[HSE06 hybrid DFT] monoclinic ZrO2, Co dopant on a Zr site, total magnetization (μB): 4 for q = -1, 3 for q = -2 (remark: such barriers missed their lab check, and real ones can be far lower): classical electron capture barrier at charge -1 from the configuration coordinate diagram = 1.24 eV, E_b (Marcus), electron capture, q = -1 = 1.26 eV
[HISS] 4H-SiC (P63mc), Pt on Si's site, on the hexagonal site of Si, net spin 2 μB at charge 0 and 3 μB at charge -1 (remark: the spin is unsure; such barriers missed their lab check, and real ones can be far lower): classical electron capture barrier at charge 0 from the configuration coordinate diagram = 1.40 eV, E_b (Marcus), electron capture, q = 0 = 1.62 eV, Marcus barrier for hole capture in charge state -1 = 1.93 eV
[r2SCAN meta-GGA] zinc blende Si0.5Ge0.5, Si-site vacancy, chemically ordered alloy, total spin moment of 3 μ_B in the -1 charge state and 2 μ_B in the -2 charge state (remark: the spin is unsure; such barriers missed their lab check, and real ones can be far lower): classical electron capture barrier at charge -1 from the configuration coordinate diagram = 0.04 eV, E_b (Marcus), electron capture, q = -1 = 0.01 eV, Marcus barrier for hole capture in charge state -2 = 0.60 eV
[HISS] monoclinic HfO2 (P21/c), Re on Hf's site, net spin 2 μB at charge -1 and 3 μB at charge -2 (remark: a lower electronic state was found; one charge is never the lowest (negative U); the spin is unsure; the carrier changes its orbital on the way; one vibration describes it poorly; from an extrapolated curve; such barriers missed their lab check, and real ones can be far lower): classical electron capture barrier at charge -1 from the configuration coordinate diagram = 1.09 eV, E_b (Marcus), electron capture, q = -1 = 0.48 eV